Simulation summary

At the Boltzmann equation in r2SCAN+rVV10, with Mg's mass set to 40.1 level, MgSn<sub>2</sub>O<sub>3</sub> (space group #63) (temperature: 300, mass of: Mg, mass: 40.1) shows an average lattice thermal conductivity at 300 K (BTE, r2SCAN) with the atomic mass of one element changed of 6.40 W/m-K, a lattice thermal conductivity along the most conductive direction at 300 K (BTE, r2SCAN, atomic mass of one element changed) of 10.86 W/m-K, a lowest directional κ<sub>L</sub> at 300 K (r2SCAN, phonon BTE, mass of one element altered) of 2.29 W/m-K, a r2SCAN-BTE phonon thermal conductivity anisotropy factor (highest/lowest direction) at 300 K after changing the atomic mass of one element of 4.74, an isotopically pure average lattice thermal conductivity at 300 K (r2SCAN, BTE, one element's mass changed) of 6.51 W/m-K and an average phonon linewidth-to-frequency ratio at 300 K from the r2SCAN Boltzmann transport equation with the mass of one element modified of 2.50 %. According to Boltzmann equation in r2SCAN+rVV10, with Te's mass set to 32.1, Mg<sub>2</sub>ZnTe<sub>3</sub> (space group #9) (temperature: 300, mass of: Te, mass: 32.1) has an average lattice thermal conductivity at 300 K (BTE, r2SCAN) with the atomic mass of one element changed of 7.42 W/m-K, a lattice thermal conductivity along the most conductive direction at 300 K (BTE, r2SCAN, atomic mass of one element changed) of 8.13 W/m-K, a lowest directional κ<sub>L</sub> at 300 K (r2SCAN, phonon BTE, mass of one element altered) of 6.70 W/m-K, a r2SCAN-BTE phonon thermal conductivity anisotropy factor (highest/lowest direction) at 300 K after changing the atomic mass of one element of 1.21, an isotopically pure average lattice thermal conductivity at 300 K (r2SCAN, BTE, one element's mass changed) of 7.60 W/m-K and an average phonon linewidth-to-frequency ratio at 300 K from the r2SCAN Boltzmann transport equation with the mass of one element modified of 1.51 %.